We ran r2SCAN meta-GGA on the strontium cobalt iridium phosphide SrCoIrP₂ in I4̄m2, tetragonal and found that its Ir-site V_zz is 4.77 ×10²¹ V/m², its asymmetry parameter η of the Ir EFG tensor is 0.00, its absolute value of the nuclear quadrupole coupling constant of iridium is 94.2 MHz and its highest Ir NQR frequency is 47.1 MHz.

We ran r2SCAN meta-GGA on intermetallic Pd₃PtAu₆ in P2₁/m, monoclinic and found that its Pt-site V_zz is -5.75 ×10²¹ V/m² and its asymmetry parameter η of the Pt EFG tensor is 0.24.